Simulation summary

Calculations on the (001) surface plane of Ni2SeTaTe [Pnma, no. 62] (ISPIN = 1) with r2SCAN+rVV10 yield a work function of 4.65 eV.
With DFT-r2SCAN, we obtain for the (331) surface plane of thorium dodecaboride [Fm-3m, no. 225] a work function of 3.68 eV.
Calculations on the (111) surface plane of BiNi2O4 [Fd-3m, no. 227] with DFT-r2SCAN yield a work function of 3.44 eV.
Calculations on the (11-22) surface plane of N6Ta5 [P63/mcm, no. 193] with DFT-r2SCAN yield a work function of 4.11 eV.